Q: What does r2SCAN give for Sc3HfCu8(001) surface (P4/mmm, No. 123)?
A: The E_surf is 1.90 J/m2.

Task: estimate the r2SCAN result for PtIn(31-3) surface (C2/m, No. 12).
Answer: electron work function 4.58 eV

Q: What does r2SCAN give for La7PmBi7IO32 (P1)?
A: The volume per atom is 14.8 Å3/atom.

Q: What does r2SCAN give for interstitial He in CaSc8SiS10 (P1, No. 1)?
A: The binding energy E_b of one inserted He atom is -0.34 eV, the V(host + one He atom) − V(host) is 3.8 Å³ and the He-induced change in net cell magnetic moment (one atom added) is 0.00 μ_B.

Task: estimate the r2SCAN result for Zn15Co16TiS32 (P-4, No. 81).
Answer: B_0 75 GPa

Q: What does HSE06 give for Sn2TeBr2 (R-3m, No. 166)?
A: The theoretical direct gap E_g^dir is 1.59 eV and the bandgap calculated with spin–orbit coupling (SOC) is 1.45 eV.

Q: What does r2SCAN+rVV10 give for ZnGe4(AsO4)6 (R-3)?
A: The theoretical band-gap energy is 3.48 eV.

Task: estimate the r2SCAN result for double perovskite LiSr2OsO6(100) surface.
Answer: electron work function 4.65 eV